formula; case; method; remark; share of the conduction band edge on W [%]; spin splitting of the conduction band edge (minority minus majority) [eV]
Zn2SnO4 (P4122) with W on 12.5% of the Sn sites (1.5×10²¹ cm⁻³); periodic array of neutral dopants, at the undoped r2SCAN lattice, no spin-orbit coupling; LAK on r2SCAN geometries; "not checked against measurements; dopant states pin the Fermi level, so the carrier count is an estimate"; 11; 0.063